DFT results

H_i in amorphous InGaZnO₄ generated with a cooling rate of 3 K/ps, 168-atom supercell, sample 8 | r2SCAN + transition-state theory (remark: a learned potential made the glass; not checked against measurements) | D_H/D_D at 100 °C: 1.1 | D_H/D_D at 200 °C: 1.1 | D_H/D_D at 300 °C: 1.1 | D_H/D_D at 400 °C: 1.1
amorphous Ga-Zn mixed oxide with a molar Ga-to-Zn ratio of 5:1, O atom (bonded to 2 Ga and 2 Zn; 2.83 Å from the defect) at an O vacancy holding one H (charge +1; as H on metal; the missing O was bonded to 3 Ga; nearest metals Ga at 2.0 Å, Ga at 2.4 Å, Ga at 2.5 Å, Ga at 3.1 Å and Zn at 3.5 Å) | DFT-r2SCAN (remark: not checked against measurements; a learned potential made the glass; without the cell's charged background, about 0.2 eV higher per unit of positive charge; with the core hole its sign may differ) | ΔE_B(O 1s, initial state) with respect to the pristine-film O average: 0.32 eV | initial-state O 1s core-level binding energy shift relative to the same atom in the defect-free structure: -0.15 eV
surface reaction cyclo[CCHCH₂CH₂CHCHCHCH](ads) → cyclo[CCHCH₂CHCHCHCHCH](ads) + H(ads) on IrSi(011) (Si termination, b < a < c setting) | harmonic transition-state theory on rev-vdW-DF2 (remark: this method missed its lab check on barriers) | log₁₀ of the forward rate constant k_f (s⁻¹) at 200 °C: 3.1 | log₁₀ of the forward rate constant k_f (s⁻¹) at 300 °C: 5.0 | log₁₀ of the forward rate constant k_f (s⁻¹) at 400 °C: 6.3 | log10 of the reverse rate coefficient in s⁻¹ per surface site at 300 °C, for unit coverages of the reacting species: 4.7
the gas-phase dissociative ionization e⁻ + BH(OMe) → B(OMe) + H⁺ + 2 e⁻ | r2SCAN-D4//ωB97X-D3(BJ) (remark: not checked against measurements) | thermodynamic threshold (T = 0 K): 16.23 eV